Simulation summary

Ta-Rh compound Ta2Rh3 (Fdd2, no. 43), (100) surface plane, 9.4 Å thick film | PET-MAD-S 1.6 (machine-learned potential) | surface formation energy 2.42 J/m2
Rh-Co-Al compound Rh2CoAl (P3m1, no. 156), (11-20) surface plane, 8.0 Å thick film | MACE-MPA-0 (machine-learned potential) | surface formation energy 1.81 J/m2
iridium platinum antimonide IrPt3Sb8 (R-3, no. 148), (0001) surface plane, 3.7 Å thick film | DFT-r2SCAN | surface formation energy 0.69 J/m2
Rb-K-Bi compound RbK2Bi (P-6m2, no. 187), (11-20) surface plane, 15.4 Å thick film | PET-MAD-S 1.6 (machine-learned potential) | surface formation energy 0.27 J/m2
KCNSe(010) slab (P2_1/c, no. 14), 7.5 Å thick film | PET-MAD-S 1.6 (machine-learned potential) | surface formation energy 0.14 J/m2
Eu-In compound EuIn4 (C2/m, no. 12), (110) surface plane, 8.8 Å thick film | DFT-r2SCAN | surface formation energy 0.62 J/m2
Ca-Mg-Cu compound CaMgCu (P-62m, no. 189), (10-10) surface plane, 19.5 Å thick film | DFT-HSE06 (remark: doubtful: it includes the strain energy of another functional's geometry) | surface formation energy 0.77 J/m2
Ti3Ru2Sn3 (P-62m), (10-10) surface, 6.3 Å film | AM05 (remark: doubtful: it includes the strain energy of another functional's geometry) | surface formation energy 1.96 J/m2
Ag3Cu7 (P4/mmm), (101) surface, 11.2 Å film | DFT (LDA) (remark: doubtful: it includes the strain energy of another functional's geometry) | surface formation energy 1.71 J/m2
Ca-Mg-Cu compound CaMg2Cu2 (Cmc2_1, no. 36), (110) surface plane, 8.1 Å thick film | DFT-PBEsol | surface formation energy 1.00 J/m2
La5As4Bi(11-20) slab (R-3m, no. 166), 6.5 Å thick film | DFT-HSE06 (remark: doubtful: it includes the strain energy of another functional's geometry) | surface formation energy 1.20 J/m2
A15 elemental chromium(111) slab, 6.8 Å thick film | MEAM (force field) | surface formation energy 2.16 J/m2; vs experiment: Cr (bcc, Im-3m): mean surface energy 2.2 J/m²
Mg2Cd3Se3Te2(11-20) slab (R3m, no. 160), 4.4 Å thick film | DFT-HSE06 | surface formation energy 0.25 J/m2
Nb-Fe compound Nb7Fe6 (R-3m, no. 166), (10-11) surface plane, 4.2 Å thick film | MACE-MPA-0 (machine-learned potential) | surface formation energy 2.46 J/m2
Pd-Au-Ag compound PdAuAg (C2, no. 5), (100) surface plane, 4.6 Å thick film | DFT-PBEsol | surface formation energy 1.27 J/m2
Ag-Cu compound Ag8Cu (P-31m, no. 162), (0001) surface plane, 13.9 Å thick film | MEAM (force field) | surface formation energy 0.84 J/m2
zirconium platinum silicide ZrPt2Si2 (P4/nmm, no. 129), (100) surface plane, 7.8 Å thick film | DFT-HSE06 (remark: doubtful: it includes the strain energy of another functional's geometry) | surface formation energy 1.83 J/m2
Y-Al compound Y8Al (I4/mmm, no. 139), (100) surface plane, 10.4 Å thick film | DFT-PBEsol | surface formation energy 1.15 J/m2
niobium aluminum boride Nb4AlB (P4/mcc, no. 124), (101) surface plane, 3.9 Å thick film | DFT-r2SCAN | surface formation energy 2.48 J/m2
eta-AuSn4(010) slab (Ccce, no. 68), 11.8 Å thick film | DFT-r2SCAN | surface formation energy 0.42 J/m2
Pb5CdS6 (P-3m1), (10-10) surface, 7.1 Å film | DFT-r2SCAN | surface formation energy 0.40 J/m2
Sc-Ni-Cu compound Sc3NiCu2 (Cmmm, no. 65), (010) surface plane, 6.7 Å thick film | mBEEF (remark: doubtful: it includes the strain energy of another functional's geometry) | surface formation energy 1.36 J/m2
LaNiCuSi2 (P4/nmm), (100) surface, 8.2 Å film | DFT (LDA) (remark: doubtful: it includes the strain energy of another functional's geometry) | surface formation energy 1.74 J/m2
NpAsS(100) slab (P4/nmm, no. 129), 5.7 Å thick film | MS1 (remark: doubtful: it includes the strain energy of another functional's geometry) | surface formation energy 1.02 J/m2